CH2 adsorbed on Ru(0001) precovered with 6.9 CH3 per nm², 1.02 nm² cell by rev-vdW-DF2 -> adsorbate net charge from Bader charge analysis -0.45 e, ΔΦ_ads 0.01 eV, harmonic ν_max of the adsorbate 2898 cm-1